{"formula": "In5La3Pt", "sg": "P-62m", "xc": "r2SCAN", "density [g cm⁻³]": 8.13, "energy above the convex hull of competing phases [meV atom⁻¹]": 7, "cohesive energy per atom [eV/atom]": 4.08, "D(EF) [per eV per atom]": 0.31}
{"formula": "S2Sb", "sg": "P-3m1", "xc": "PBEsol", "density [g cm⁻³]": 4.46, "D(EF) [per eV per atom]": 0.54}
{"formula": "CPb2", "sg": "P4_2/mnm", "xc": "rev-vdW-DF2", "density [g cm⁻³]": 10.04, "D(EF) [per eV per atom]": 0.564}
{"formula": "CuGeNb2Ti2", "sg": "F222", "xc": "r2SCAN", "density [g cm⁻³]": 7.17, "energy above the convex hull of competing phases [meV atom⁻¹]": 64, "cohesive energy per atom [eV/atom]": 5.30, "D(EF) [per eV per atom]": 1.07}
{"formula": "thallium pertechnetate (TlTcO4)", "sg": "Pnma", "xc": "r²SCAN+rVV10", "density [g cm⁻³]": 5.94, "energy above the convex hull of competing phases [meV atom⁻¹]": 13, "cohesive energy per atom [eV/atom]": 4.86}
{"formula": "Pb2PoTe", "sg": "R-3m", "xc": "r²SCAN+rVV10", "density [g cm⁻³]": 8.86, "energy above the convex hull of competing phases [meV atom⁻¹]": 3, "cohesive energy per atom [eV/atom]": 3.20}
{"formula": "half-Heusler BiRhZr", "xc": "r2SCAN", "density [g cm⁻³]": 10.18, "energy above the convex hull of competing phases [meV atom⁻¹]": -235, "cohesive energy per atom [eV/atom]": 5.31}
{"formula": "BaPd3Zn2", "sg": "Cmmm", "xc": "r2SCAN", "density [g cm⁻³]": 8.51, "energy above the convex hull of competing phases [meV atom⁻¹]": 86, "cohesive energy per atom [eV/atom]": 3.45, "D(EF) [per eV per atom]": 0.22}
{"formula": "BaBiPo2Te", "sg": "P2_1/m", "xc": "rev-vdW-DF2", "density [g cm⁻³]": 7.84, "D(EF) [per eV per atom]": 0.26}
{"formula": "As2Na2PdRu", "sg": "P4/nmm", "xc": "r2SCAN", "density [g cm⁻³]": 5.70, "energy above the convex hull of competing phases [meV atom⁻¹]": 54, "cohesive energy per atom [eV/atom]": 3.52, "D(EF) [per eV per atom]": 0.55}
{"formula": "Mo3Ti4Zn", "sg": "P4mm", "xc": "r2SCAN", "density [g cm⁻³]": 7.09, "cohesive energy per atom [eV/atom]": 4.77, "D(EF) [per eV per atom]": 0.913}
{"formula": "Cs2PbGeBr6", "sg": "P4mm", "xc": "r²SCAN+rVV10", "density [g cm⁻³]": 4.55, "energy above the convex hull of competing phases [meV atom⁻¹]": 25, "cohesive energy per atom [eV/atom]": 3.10}